{"formula": "amorphous phase of InGaZnO4 (270 K/ps quench)", "case": "O atom (bonded to 1 In, 1 Ga and 2 Zn; 3.71 Å from the defect) at interstitial H (charge -1; as a hydroxyl; nearest metals Ga at 2.3 Å, Ga at 2.6 Å, In at 2.9 Å, Ga at 2.9 Å and Zn at 3.0 Å)", "xc": "LAK on r²SCAN geometries", "remark": "such values missed their lab check; a learned potential made the glass; metals trap two of the electrons, and in HSE06 such forms are almost never as stable as charge +1; includes a lasting rearrangement of the glass", "¹⁷O quadrupolar coupling constant C_Q [MHz]": 3.10}
{"formula": "amorphous ternary oxide containing indium and gallium in a mole ratio of 1 to 1", "case": "O atom (bonded to 3 In and 1 Ga; 3.06 Å from the defect) at an O vacancy (charge +2; the missing O was bonded to 1 In and 3 Ga; nearest metals In at 2.0 Å, Ga at 2.3 Å, Ga at 2.5 Å, Ga at 2.6 Å and Ga at 2.9 Å)", "xc": "LAK on r²SCAN geometries", "remark": "such values missed their lab check; a learned potential made the glass", "¹⁷O quadrupolar coupling constant C_Q [MHz]": 2.79}
{"formula": "a-InGaZnO (In:Ga:Zn = 4:2:3)", "case": "O atom (bonded to 2 In and 1 Ga at 1.85 to 2.14 Å), defect-free, quenched sample 5", "xc": "DFT (r2SCAN)", "remark": "such values missed their lab check; a learned potential made the glass", "¹⁷O quadrupolar coupling constant C_Q [MHz]": 4.85, "η (EFG)": 0.27}
{"formula": "a-InGaZnO (In:Ga:Zn = 3:1:1)", "case": "O atom (bonded to 3 In and 1 Zn; 2.90 Å from the defect) at an O vacancy holding one H (charge +1; as H on metal; the missing O was bonded to 3 In and 1 Ga; nearest metals Ga at 1.7 Å, In at 2.3 Å, In at 2.6 Å, In at 2.7 Å and In at 3.3 Å)", "xc": "DFT (r2SCAN)", "remark": "such values missed their lab check; a learned potential made the glass", "¹⁷O quadrupolar coupling constant C_Q [MHz]": 1.98, "η (EFG)": 0.21}
{"formula": "a-InGaZnO (In:Ga:Zn = 10:1:1)", "case": "O atom (bonded to 2 In and 1 Ga at 1.87 to 2.21 Å), defect-free, quenched sample 4", "xc": "r²SCAN with semicore states", "remark": "such values missed their lab check; a learned potential made the glass", "¹⁷O quadrupolar coupling constant C_Q [MHz]": 6.00}
{"formula": "amorphous In-Ga-Zn oxide (In:Ga:Zn = 4:1:1)", "case": "O atom (bonded to 2 In and 1 Ga; 3.97 Å from the defect) at interstitial H (charge -1; as a hydroxyl; nearest metals Zn at 2.5 Å, In at 2.8 Å, In at 2.8 Å, Ga at 3.0 Å and Ga at 3.1 Å)", "xc": "HSE06 on r²SCAN geometries", "remark": "such values missed their lab check; a learned potential made the glass; it may ionize in a larger cell; metals trap two of the electrons, and in HSE06 such forms are almost never as stable as charge +1", "¹⁷O quadrupolar coupling constant C_Q [MHz]": 5.81}
{"formula": "amorphous In-Ga oxide (In:Ga = 2:1)", "case": "O atom (bonded to 3 In; to 4 In without the defect; 1.66 Å from the defect) at interstitial H (charge +1; as a hydroxyl; nearest metals Ga at 2.5 Å, Ga at 2.6 Å, In at 2.7 Å, In at 2.8 Å and In at 2.9 Å)", "xc": "LAK on r²SCAN geometries", "remark": "such values missed their lab check; a learned potential made the glass", "¹⁷O quadrupolar coupling constant C_Q [MHz]": 2.82}
{"formula": "a-InGaZnO (In:Ga:Zn = 3:1:2)", "case": "O atom (bonded to 2 In and 1 Ga; to 2 In, 1 Ga and 1 Zn without the defect; 3.66 Å from the defect) at an O vacancy (charge +2; the missing O was bonded to 1 In, 1 Ga and 2 Zn; nearest metals Zn at 2.6 Å, Zn at 2.9 Å, Ga at 3.1 Å, In at 3.1 Å and In at 3.4 Å)", "xc": "LAK on r²SCAN geometries", "remark": "such values missed their lab check; a learned potential made the glass; includes a lasting rearrangement of the glass", "¹⁷O quadrupolar coupling constant C_Q [MHz]": 2.95}